Calculated properties

When InAl3 (Cmmm) is calculated with HSE06, the formation energy from the elements is 0.16 eV atom⁻¹.
When ZrRu4Al3 (P4/mmm) is calculated with TM, the formation energy from the elements is -0.66 eV atom⁻¹.
In the lab, TiMgO3 (geikielite, rhombohedral, R-3) shows a formation enthalpy of -1573 kJ/mol (298 K). When LiNbO3-type TiMgO3 is calculated with LDA, the formation energy from the elements is -3.32 eV atom⁻¹.
When Zn3HgCd2S6 (P3m1, no. 156) is calculated with WC (remark: doubtful: it includes the strain energy of another functional's geometry), the formation energy from the elements is -0.62 eV atom⁻¹.
We ran MS0 on Ba2Cu3P (Pmm2) (remark: doubtful: it includes the strain energy of another functional's geometry) and found that its formation energy from the elements is -0.32 eV atom⁻¹.
When SnLiCsBr4Cl2 (C2, no. 5) is calculated with rev-vdW-DF2, the formation energy from the elements is -1.40 eV atom⁻¹.
We ran GGA-PBEsol on ZrSrN2 (R-3m, no. 166) and found that its formation energy from the elements is -1.49 eV atom⁻¹.
Experimentally, CdSiAs2 (I-42d) has a formation enthalpy of -74.5 kJ/mol. We ran HSE06 on CdSiAs2 (P-4m2, no. 115) (remark: doubtful: it includes the strain energy of another functional's geometry) and found that its formation energy from the elements is -0.11 eV atom⁻¹.
We ran r2SCAN+rVV10 on Pd2TiSc (P4/mmm, no. 123) and found that its formation energy from the elements is -0.68 eV atom⁻¹.
When ordered ZnSe0.2Te0.8 (R3m, no. 160) is calculated with rev-vdW-DF2 (remark: doubtful: it includes the strain energy of another functional's geometry), the formation energy from the elements is -0.46 eV atom⁻¹.
We ran r2SCAN+SOC on Cd2Zn2SSe3 (Amm2) and found that its formation energy from the elements is -0.81 eV atom⁻¹.
We ran PET-OMAD-S (machine-learned potential) on Cs4Bi3SbN4 (Cm) and found that its formation energy from the elements is -0.29 eV atom⁻¹.
When AlGaBaSe4 (P4/nbm, no. 125) is calculated with optB88-vdW, the formation energy from the elements is -1.27 eV atom⁻¹.
When ZnMg3S2Se2 (R3m, no. 160) is calculated with r²SCAN, the formation energy from the elements is -1.37 eV atom⁻¹.
When ZnGa6La (P4/mmm, no. 123) is calculated with BEEF-vdW, the formation energy from the elements is -0.31 eV atom⁻¹.
We ran r2SCAN+SOC on AgPtSr2N (P4/mmm, no. 123) and found that its formation energy from the elements is -0.58 eV atom⁻¹.
When CsKYInCl6 (R3) is calculated with GGA-PBEsol, the formation energy from the elements is -1.95 eV atom⁻¹.
We ran r²SCAN on CoCaAgH6 (F-43m, no. 216) and found that its formation energy from the elements is -0.29 eV atom⁻¹.
We ran GGA-PBEsol on Mg3Zn2O5 (R-3m) and found that its formation energy from the elements is -2.25 eV atom⁻¹.
When Al2GaTa (I4/mmm, no. 139) is calculated with r2SCAN-L, the formation energy from the elements is -0.31 eV atom⁻¹.
When B6C (R-3m, no. 166) is calculated with PET-OMat-S (machine-learned potential), the formation energy from the elements is -0.01 eV atom⁻¹.
When SnCu2BeTe4 (I-42m, no. 121) is calculated with GGA-PBEsol, the formation energy from the elements is -0.14 eV atom⁻¹.
We ran SevenNet-l3i5 (machine-learned potential) on LaAgO3 (Ama2) and found that its formation energy from the elements is -1.79 eV atom⁻¹.
As measured, SnSe2 (P-3m1) has a formation enthalpy of -124.7 kJ/mol (298 K). When SnSe2 (Fd-3m, no. 227) is calculated with PET-OMat-S (machine-learned potential) (remark: doubtful: it includes the strain energy of another functional's geometry), the formation energy from the elements is -0.33 eV atom⁻¹.
Experiment gives ScCl3 (R-3) a formation enthalpy of -215 kcal/mol (BiI3 type, 298 K). We ran rVV10 on ScCl3 (R-3, no. 148) and found that its formation energy from the elements is -2.35 eV atom⁻¹.
When ordered Ta0.5Nb2.5Ir (I4/mmm, no. 139) is calculated with GGA-PBEsol, the formation energy from the elements is -0.26 eV atom⁻¹.
When TiW2CN2 (Amm2) is calculated with r²SCAN, the formation energy from the elements is -0.62 eV atom⁻¹.
When La2OSe2 (Ibam, no. 72) is calculated with TM, the formation energy from the elements is -2.67 eV atom⁻¹.
We ran r²SCAN on SnPb4Se4Te (R3m) (remark: doubtful: it includes the strain energy of another functional's geometry) and found that its formation energy from the elements is -0.59 eV atom⁻¹.
When Ni2CaSi (P6_3/mmc, no. 194) is calculated with r²SCAN, the formation energy from the elements is -0.55 eV atom⁻¹.
We ran r2SCAN+rVV10 on Zn3CdMgTe5 (R3m, no. 160) and found that its formation energy from the elements is -0.60 eV atom⁻¹.
We ran r²SCAN on LaAl2In3Te6 (Cm) and found that its formation energy from the elements is -0.60 eV atom⁻¹.